DFT results

| compound | space group | system | functional | lowest ω_opt(Γ) (< 0 if imaginary) [1/cm] |
|---|---|---|---|---|
| SrAgSb | P-6m2 | - | MACE-MPA-0 (machine-learned potential) | 62.16 |
| monoclinic AlGaIn2P4 | Cm | ε_biax = -2.4% in the (100) plane | GGA-PBEsol | 54.78 |
| tetragonal ordered Ga0.6Al0.4Bi | I-4m2 | - | r²SCAN | 33.16 |
| monoclinic BBrClI | P2_1/m | under 1 GPa pressure | PET-OMat-S+D3(BJ) (machine-learned potential) | 33.82 |